ωB97M-V//PBE0-D3(BJ) gives gaseous ReF4 a broken-symmetry (BS) doublet energy referenced to the quartet of 22.4 kJ/mol.
r²SCAN-D4//PBE0-D3(BJ) gives gaseous TiBr a broken-symmetry (BS) doublet energy referenced to the quartet of 56.4 kJ/mol.